| compound | symmetry | system | functional | remark | result |
|---|---|---|---|---|---|
| hexagonal palladium silicide | P6̄2m | Mg-for-Pd substitution, most stable of the symmetry-inequivalent sites, chemical-potential limits from the pure elements or the onset of spontaneous vacancies, other compounds neglected | r2SCAN | not checked against measurements | Mg impurity formation energy in the Pd-rich limit, referenced to bulk Mg 0.06 eV; Mg impurity formation energy in the Si-rich limit, referenced to bulk Mg -0.98 eV |
| single iron atom on the (111) face of gold | - | - | r2SCAN+rVV10 | this method missed its lab check on metal adatoms | adsorption energy relative to the free atom (negative = bound) -3.127 eV |
| amorphous indium-zinc oxide (5:1 In:Zn) | - | O atom (bonded to 4 In; 3.15 Å from the defect) at an O vacancy (charge +2; the missing O was bonded to 3 In; nearest metals In at 2.1 Å, In at 2.1 Å, In at 2.7 Å, Zn at 3.0 Å and In at 3.8 Å) | r2SCAN | not checked against measurements; a learned potential made the glass; without the cell's charged background, about 0.2 eV higher per unit of positive charge; with the core hole its sign may differ | ΔEB(O 1s, initial state) with respect to the pristine-film O average 0.41 eV; change in the atom's initial-state O 1s binding energy on introducing the defect 0.04 eV |
| parallel bilayer of H-WTe2 on ZrS2 in AbC BcB stacking | - | site letters run upward, cations lowercase and anions uppercase, layers constrained to equal in-plane lattice constants | r2SCAN+rVV10 | not checked against measurements; rough, as the gap is nearly or fully closed | energy relative to AbC AbA stacking 10.88 meV per unit cell; spacing of the atomic planes bounding the van der Waals gap 3.320 Å; electrostatic potential difference (vacuum above minus vacuum below) 440.1 mV; in-plane rigid-layer mode frequency 13.9 cm⁻¹; rigid-layer compressional mode frequency 31.4 cm⁻¹; Δne transferred from the lower to the upper layer -12.92 ×10¹² cm⁻² |
| reaction of H₃PO₄ with the hafnium silicate model compound HfF₃-OSi(OH)₃ to break the Hf–O bond under aqueous conditions | - | 3 extra explicit H2O, [etchant] = 1 M, incoming ligand coordinates to the metal first | ωB97M-V/C-PCM//B3LYP-D4 | this method missed its lab check; the metal has fewer neighbors than in many solids, so may react far more easily than its film; the metal may hold too few waters; ωB97M-V's barriers on metals are below measured ones; forms with a further bridge, which can be much lower, were left out | maximum Gibbs energy rise from the reactants or any minimum to a later transition state at 25 °C 48.1 kJ mol⁻¹; log10 of the pseudo-first-order Eyring rate constant per bond in s⁻¹ at 25 °C and 1 mol/L etchant 4.4 |
| amorphous In-Ga-Zn-O (In:Ga:Zn = 4:2:3) | - | O atom (of those within 4 Å) whose 1s level changes most at an O vacancy holding one H (charge -1; with two electrons trapped on metals) | HSE06 on r2SCAN geometries | such values missed their lab check; a learned potential made the glass; most sites may ionize in a larger cell; some sites include a lasting rearrangement of the glass; most sites are probably less stable than at charge +1 | ¹⁷O NQCC magnitude abs(C_Q), averaged over the 3 sites where it is bonded to 1 In, 1 Ga and 1 Zn 5.00 MHz |
| V_O with 2 added H near the a-ZrO₂/a-Al₂O₃ interface | - | 0.1 Å from interface 1 on the amorphous Al₂O₃ side | HISS | one site in one model; includes a wider rearrangement of the stack; a lower structure may be missing; the passivant doesn't stay bonded at the defect; not checked against measurements | binding energy against dissociation into 2 free H atoms (positive = bound), at EF = EV of amorphous ZrO₂ 12.05 eV; EB (positive = exothermic binding) from 2 atomic H, midgap EF in a-ZrO₂ 6.19 eV |
| gaseous Pt(CO)2(PMe3) | - | name: dicarbonyl(trimethylphosphine)platinum | ωB97M-V without VV10//ωB97X-D3(BJ) | - | dipole moment μ 4.89 D |
| SiH(CH₃)₃(ads) on CH₃-precovered Ru(0001) with a CH₃ areal density of 5.9 × 10^14 cm⁻² | - | slab cell with a surface area of 1.02 nm² | r2SCAN+rVV10//rev-vdW-DF2 | the same calculation in rev-vdW-DF2 missed its lab check on clean surfaces; an adsorbed state may be short-lived | Ead (negative = bound) -0.53 eV |
| interstitial Be in amorphous Ru₃₇Ta₃₇N₂₆ | - | initially placed in the largest voids and relaxed, averaged over sites | RPBE on r2SCAN geometries | the same calculation in r2SCAN missed its lab check; a learned potential made the glass; single hops understate the barrier to diffusion | single-hop diffusion barrier, easiest hop 1.09 eV; saddle-point solution energy of the lowest-barrier hop vs. bulk Be 0.84 eV |
| reaction (Cp)* → cyclo[CCHCHCHCH]* + H* on Ni-terminated δ-Ni2Si(100) (axes b < a < c) precovered with 15.3 Si per nm² | - | slab cell with a surface area of 1.05 nm² | harmonic transition-state theory on optB88-vdW//rev-vdW-DF2 | the same calculation in rev-vdW-DF2 missed its lab check on clean surfaces' barriers; the barrier may be too high, as the path starts above the reactants' lowest state | log10 of the reverse rate constant in s⁻¹ at 300 °C, per site at unit coverages 0.5 |
| the gas-phase ligand exchange Co(tmeda)Cl2 + Zn(C2H5)2 → Co(tmeda)(C2H5)Cl + Zn(C2H5)Cl | - | tmeda: tetramethylethylenediamine | PW6B95-D3(BJ)//ωB97X-D3(BJ) | not checked against measurements | ΔH_rxn at 298 K 39.0 kJ mol⁻¹ |
| silicon | - | Sb substitutional next to a Te substitutional, overall spin moment 1 μB when the defect charge is +2, 0 μB when it is +1 | r2SCAN | it has rearranged away from the named sites; the pair isn't bound at some charges; this method missed its lab check | (+/2+) double donor level above the valence band 0.08 eV; (+/2+) double donor level below the conduction band 0.69 eV |
| CH₃N(CH₂)CH₂(a) → CH₃N(CH)CH₂(a) + H(a) on the Al-terminated (101̄1) face of Ni₂Al₃ | - | - | r2SCAN+rVV10//rev-vdW-DF2 | not checked against measurements | ΔEr (each adsorbed species calculated separately) 0.24 eV |
| β-silicon nitride | - | Re-for-Si substitution, charge +2, spin 1/2, about Cs symmetry, nucleus: N with 2 Si at 1.79 Å and 1 Re at 1.87 Å, 1.87 Å from the atom with the most spin | r2SCAN on HSE06 geometries | in a test radical the isotropic part was over 25% off the all-electron value | ¹⁴N isotropic hyperfine coupling constant 9.14 MHz; ¹⁴N dipolar HFCC A_dip (A∥ = A_iso + 2A_dip) 8.89 MHz |
| A-type lanthana | - | Hf-for-La substitution next to a Sr-for-La substitution, most stable geometry for each charge state | DD-r2SCAN | depends on the cell's size; not checked against measurements | ΔV_rel (q = -2, EF = EV) 5.0 Å3; relaxation volume in charge state -2 with the Fermi level at the conduction band minimum 4.0 Å3 |